First-principles data

isolated titanium adatom on an unsupported 2H-WS2 monolayer
functional: hybrid DFT (HSE06)
remark: the same atoms are lower as another defect; not checked against measurements
binding energy of the free neutral atom to the sheet (positive if bound): 1.23 eV

isolated iodine adatom on an unsupported 2H-WSe2 monolayer
functional: r2SCAN+rVV10
remark: not checked against measurements
binding energy of the free neutral atom to the sheet (positive if bound): 0.65 eV